Simulation summary

When the reaction Si-H + H2 → Si-H + H2 of one molecule with one Si-H bond in amorphous hydrogenated silicon nitride (SiN:H) with 20 atomic percent hydrogen (simulation cell Si44N62H26) (one representative 1.48 Å bond, attacked Si coordinated by 1 H and 3 N, leaving H by 1 Si) is calculated with transition-state theory on r2SCAN+rVV10 (remark: not checked against measurements; the glass is a bond-switching model; other bonds change too; no tunnelling or back reaction), the log10 of the prefactor in s⁻¹ (including the zero-point term, 900 °C) is 11.8.
We ran r²SCAN on a freestanding (100) thin film (t = 1.73 nm) of iridium (Fm-3m, No. 225) (9 monolayers) (remark: not checked against measurements) and found that its excess energy over the bulk crystal (0 K) is 0.319 eV/atom and its excess energy per nominal surface area (0 K) is 3.10 J/m².
We ran r²SCAN on substitutional gadolinium on the lanthanum site in A-type lanthanum sesquioxide (remark: this charge state isn't settled; may be far off, from a poor partition) and found that its Bader charge of the Gd atom (defect charge -1) is 2.14 e.
We ran r²SCAN on a Zn atom (bonded to 5 O; 3.67 Å from the defect) at interstitial H (charge -1; as H on metal; nearest metals In at 1.8 Å, In at 1.9 Å, Ga at 2.8 Å, In at 3.4 Å and Ga at 3.5 Å) in In-Ga-Zn oxide (amorphous, 2:1:1 metal atomic ratio) (remark: not checked against measurements; a learned potential made the glass; usually not the lowest form at this charge; without the cell's charged background, about 0.2 eV higher per unit of positive charge; with the core hole its sign may differ) and found that its initial-state Zn 1s binding-energy shift (relative to its element's mean in the defect-free film) is -0.17 eV and its initial-state Zn 1s binding-energy shift (relative to the same atom without the defect) is 0.12 eV.